Mn5Co10Sn2Sb3 in C2/m
functional: r2SCAN
magnetic moment: 1.40 μB/atom

RbU2O6 in Ima2
functional: r2SCAN
magnetic moment: 0.00 μB/atom

SmMnO3 (samarium manganite) in #62
functional: r²SCAN+U
remark: 4f moments left out
magnetic moment: 0.80 μB/atom

Br7Rb in #166
functional: r²SCAN+rVV10
magnetic moment: 0.00 μB/atom

SiTi2V in #225
functional: PBE
magnetic moment: 0.00 μB/atom

Al2Ba2Ga2Sr in #71
functional: r2SCAN
magnetic moment: 0.00 μB/atom

Pb3PtRb in #194
functional: r²SCAN+rVV10
magnetic moment: 0.00 μB/atom

bcc potassium
functional: r²SCAN+rVV10
magnetic moment: 0.00 μB/atom

Os3ReTh2 in #194
functional: r2SCAN
magnetic moment: 0.00 μB/atom

La2GeTe in R-3m
functional: PBE
magnetic moment: 0.00 μB/atom

LiSi3Sr in #107
functional: r2SCAN
magnetic moment: 0.00 μB/atom

FeNa2OS in #123
functional: r2SCAN
magnetic moment: 0.00 μB/atom